Simulation summary

When Co migration by the vacancy mechanism in HfC (Fm-3m) (on Hf's site, paired with a vacancy of Hf) is calculated with r2SCAN (remark: this method missed its lab check; a lower path may be missing), the Q at fixed vacancy concentration is 2.62 eV.
We ran HSE06 at r²SCAN's lattice on the Ti-P pair (TiHf–PSi) in tetragonal HfSiO₄ (hafnium orthosilicate) (I4₁/amd) (charge -3, C1 symmetry, atom: the defect's P, with 3 O and 1 Si as neighbours) and found that its Einstein wavenumber ν̃_E in the stiffest direction with the remaining atoms held fixed is 668 cm-1.
We ran DD-PBE0 on HSE06 geometries on Ba at the Zr position (BaZr) in m-zirconium oxide (charge -1, spin 1/2, about C1 symmetry, nucleus: Zr with 7 O at 2.02 to 2.35 Å, 2.14 Å from the atom with the most spin) (remark: this charge is never the stable one; the isotropic part is numerically unsure by about 3 MHz; the isotropic part lacks core polarization) and found that its ⁹¹Zr Fermi contact term A_iso is 0.46 MHz.
When the gas-phase ion-pair formation e⁻ + Pt(CO)3(PMe3) → Pt(CO)3⁻ + PMe3⁺ + e⁻ is calculated with PBE0-D3(BJ)//ωB97X-D3(BJ) (remark: not checked against measurements), the thermochemical threshold at 0 K is 7.49 eV.
We ran PBEsol on rescaled r²SCAN geometries on Br trapped at a vacancy in W (Pm-3n) (the lowest of the inequivalent W sites, Br next to 10 W, including the vacancy's formation, Br taken from HBr with release of H2) (remark: not checked against measurements) and found that its E_sol (no ZPE) is 4.90 eV and its ΔE_sol (with r2SCAN ZPE correction) is 4.90 eV.
We ran PBEsol (partly with r²SCAN force constants) + T-matrix and Boltzmann transport on F on Te's site in ZnTe (F-43m) (charge +1, F relaxed off the site, no free-carrier scattering, 1e20 defects/cm³) (remark: the same calculation in r2SCAN missed its lab check on dopants that give free carriers; the defect's scattering is probably a little low) and found that its phonon thermal conductivity kph at 300 K for a Casimir length of 20 nm is 1.99 W/(m K), its phonon thermal conductivity kph at 300 K for a Casimir length of 100 nm is 3.25 W/(m K) and its phonon thermal conductivity kph at 300 K for a Casimir length of 1000 nm is 5.08 W/(m K).
When an O atom (bonded to 3 In; 3.11 Å from the defect) at an O vacancy holding two H (charge +2; as one H on metal and a hydroxyl; the missing O was bonded to 2 In and 1 Ga; nearest metals Ga at 1.8 Å, In at 2.3 Å, In at 2.4 Å, Zn at 3.4 Å and Zn at 3.7 Å) in amorphous In-Ga-Zn oxide (In:Ga:Zn = 5:1:6) is calculated with r2SCAN (remark: such values missed their lab check; a learned potential made the glass), the ¹⁷O C_Q is 5.38 MHz and the electric field gradient asymmetry parameter is 0.24.
When Sn–O bond breaking in Sn(OH)₃–OIn(OH)₂(H₂O) by HF₂⁻ (aq), a cluster model of oxides of In, Ga, Zn or Sn such as IGZO or ITO (3 additional explicit H₂O, etchant at 1 mol L⁻¹, path starting with binding of the new group at the metal center) is calculated with ωB97M-V/C-PCM//B3LYP-D4 (remark: this method missed its lab check; the metal has fewer neighbors than in many solids, so may react far more easily than its film; the metal may hold too few waters; ωB97M-V's barriers on metals are below measured ones; forms with a further bridge, which can be much lower, were left out), the effective activation Gibbs energy at 25 °C (maximum rise above the lowest preceding minimum, reactants included) is 75.3 kJ mol⁻¹ and the log10 of the pseudo-first-order Eyring rate constant per bond in s⁻¹ at 25 °C and 1 mol/L etchant is -0.4.
We ran PBEsol on the band of the wag of CH2 bonded to C and O (mixed with the umbrella of CH3 bonded to C; 3 modes per cell) at the reacting site after the step O-H* + Si(OEt)4 → O-Si(OEt)3* + EtOH on amorphous InGaZnO4 with 6.9 OH per nm² (1.2 nm² cell) (remark: not checked against measurements; one small patch, and a learned potential made the glass; the product may have lower forms; rough, from few k-points) and found that its IR intensity per cell summed over both in-plane directions is 44 km/mol.
We ran HSE06 on the vacancy-Hf pair (VIn–HfIn) in bixbyite indium sesquioxide (Ia3̄) (charge -1, spin 1/2, on the In site with 6 O at a mean 2.18 Å and the In site with 6 O at a mean 2.19 Å, about C1 symmetry, nucleus: In with 6 O at 2.06 to 2.30 Å, 2.3 Å from the atom with the most spin) (remark: this charge is never the stable one; the isotropic part lacks core polarization) and found that its indium-115 isotropic HFC constant is -141 MHz and its b(¹¹⁵In) (A∥ = a + 2b) is -1.87 MHz.
When the aqueous equilibrium [Au(C3H4N2)(H2O)3]³⁺ ⇌ [Au(C3H4N2)(OH)(H2O)2]²⁺ + H⁺ (ligand, in any protonation state: pyrazole) is calculated with ωB97M-V/SMD//B3LYP-D4 with 12 explicit outer waters plus a DLPNO-CCSD(T) correction found without them (remark: the same calculation in ωB97M-V/SMD missed its lab check; the method's mean absolute error on like measurements is 1.9 log units), the ionisation constant pKa at 25 °C is -5.2.
We ran RPBE on r²SCAN geometries on K_i in amorphous Pd₈₀Si₂₀ (geometry-optimized from the largest cavities, site average) (remark: not checked against measurements; a learned potential made the glass) and found that its dissolution energy relative to bulk K is 1.81 eV and its E_sol at the saddle point of the easiest hop, referenced to bulk K is 3.05 eV.
We ran r2SCAN on a regular Ge-Ge bond with added N near the interface of GeO2 on Ge(001) (1.1 Å into the Ge from interface 1) (remark: one site in one model; shallow levels aren't counted; the defect moves or rebonds away from this site; a nearby site is lower; a lower state of another sort isn't counted; includes a wider rearrangement of the stack) and found that its stable charge state q for EF = EV (Ge) is 1 e and its equilibrium charge state at EF = EC in Ge is -1 e.
When the reaction SiF4(g) → SiF3* + F* (dissociative adsorption) at neighbouring atoms of two dimers in one row (bare Si and bare Si) on otherwise H-covered Si(001)-2×1 (2.36 nm² cell) is calculated with HSE06-D3(BJ)//r²SCAN+rVV10 (remark: not checked against measurements), the pre-reaction adsorption energy, negative when bound is -0.29 eV and the product energy referenced to the separated reactants is -2.15 eV.
We ran DD-PBE0 on HSE06 geometries on Pt on Al's site in wurtzite AlN (P63mc) (charge 0, spin 3/2, about C3v symmetry, nucleus: Al with 4 N at 1.88 to 1.89 Å, 3.14 Å from the atom with the most spin, mean of 3 alike) (remark: the isotropic part lacks core polarization) and found that its isotropic ²⁷Al HFCC is 0.12 MHz and its axial part b of the aluminum-27 hyperfine interaction (A∥ = A_iso + 2b) is 0.48 MHz.
When the reaction CH3* → CH3(g) (desorption of a radical) at a surface In atom at the trench's edge on β2 phase of the otherwise clean InAs(001)-(2×4) surface (nothing adsorbed on one neighboring As, simulation cell of 2.96 nm²) is calculated with RPBE//r²SCAN+rVV10 (remark: not checked against measurements), the energy change on desorption is 0.96 eV.